Computed values

Formula & Symmetry & System & Method & Remark & Result \\
\hline
C15 TaV2 & Fd-3m & neutral N interstitial, 24-atom cell & DFT-PBE & doubtful & mean density of states in a window of roughly ±0.4 eV centred on E_F 0.766 states/eV per atom \\
MgZnW2O8 & P2 & - & DFT-PBE & - & unit-cell edge length a 4.738 angstrom; lattice constant b 5.780 angstrom; c-axis lattice parameter 4.982 angstrom \\
Br2 Pb1 & P6_3mc, hexagonal & - & r2SCAN+rVV10 & doubtful & orientationally averaged effective hole mass (harmonic average) 0.989 m0 \\
Hf1 Si2 Ti1 & P2_1/m, monoclinic & (110) facet, 9.0 Å thick layer & PW91 & - & E_vac − E_F 3.1 eV \\